## AlLaZnIn2 (I-4m2), lattice fixed to that of MgLaZnIn2
OFR2 results
electronic density of states near the Fermi level (within about 0.2 eV): 0.469 states/eV per atom

## Sr2Zn2Al (Immm)
HSE06 results
Debye temperature derived from elastic moduli: 224.8 K

## Ta2TiNb3 (R-3m), on the lattice of Ta2Nb3V
mBEEF results
electronic density of states near the Fermi level (within about 0.2 eV): 1.138 states/eV per atom

## Ca2Rh3Cu2B4 (Fmmm)
PBEsol results
bulk modulus: 146 GPa

## Ca2SnSe2S (Imm2), +0.75% biaxial strain parallel to (001)
LDA results
strain-induced change in total energy: 0.992 meV/atom
half-trace of the in-plane stress tensor (compression negative): 0.861 GPa

## HfTi2V6Mn3 (Immm)
WC results
electronic density of states near the Fermi level (within about 0.4 eV): 1.046 states/eV per atom

## Au2SiSe3 (Cmc21)
PET-OMAD-S (machine-learned potential) results
bulk modulus: 18 GPa

## In2Ga3AsBi4 (R3m)
MACE-MPA-0 (machine-learned potential) results
lowest q = 0 optical phonon frequency ν_opt (minus sign if imaginary): 19.35 cm⁻¹

## ordered TaZr0.5Ti0.5N2 (P3m1)
PET-OMAD-S (machine-learned potential) results
lowest q = 0 optical phonon frequency ν_opt (minus sign if imaginary): 95.07 cm⁻¹

## CuRh2Pt (I4/mmm)
HSE06 results
mean Fermi speed: 3.600 10⁵ m/s

## Ba2AlNbO6 (Fm-3m), [111] axis strained uniaxially by +2.4%
HSE06 results
theoretical energy band gap: 4.39 eV

## Mg6Se4TeS (Cm)
HSE06 results
remark: doubtful: it includes the strain energy of another functional's geometry
ΔE_f: -1.36 eV per atom

## YBS3 (C2/m)
HSE06 results
mean atomic volume: 18.1 Å³/atom

## Cs2OsO2F4 (C2/m)
r²SCAN results
mean nearest-neighbour (NN) distance of cesium for a coordination number of 12: 3.196 Å

## corundum-type V2O3 (R-3c)
BLYP results
total magnetic moment per atom: 0.80 μ_B/atom

## InB3SbAs3 (Pm)
LAK results
remark: doubtful: the gap is so narrow that the bands may be crossed or inverted
theoretical energy band gap: 0.13 eV

## TaNb2Mo3 (P2/m)
HSE06 results
electronic density of states near the Fermi level (within about 0.4 eV): 0.613 states/eV per atom

## ZrAuAl (P63/mmc)
HSEsol results
electronic density of states near the Fermi level (within about 0.2 eV): 0.403 states/eV per atom
polycrystalline shear modulus in the Voigt-Reuss-Hill approximation: 82.03 GPa
Hill-averaged Young's modulus: 207.1 GPa
elastic constant C11: 281.0 GPa
elastic constant C12: 98.84 GPa
elastic constant C13: 99.95 GPa

## TaN (P63/mmc)
HSE06 results
ΔE_f: -0.99 eV per atom
experiment: TaN (phase not stated): formation enthalpy -58.2 kcal/mol (298 K)

## LiAgTa2Se6 (R3)
mBJ results
harmonic mean of the directional hole effective masses: 0.810 mₑ

## ZnTiO3 (P-1), +2% biaxial strain parallel to (001)
PBEsol results
lowest q = 0 optical phonon frequency ν_opt (minus sign if imaginary): 61.39 cm⁻¹
average ε_∞: 4.016
mean long-wavelength refractive index: 2.004

## Sr2Pt3Sn (R-3m)
r²SCAN results
resistivity ρ at 300 K: 20.2 μΩ-cm

## Ag4Sn (C2/m)
r²SCAN results
EPC constant λ: 0.342
mean free path l_e of conduction electrons at 300 K: 14.38 nm

## NaHTe (C2)
PBEsol results
conduction-band effective mass: 0.42 mₑ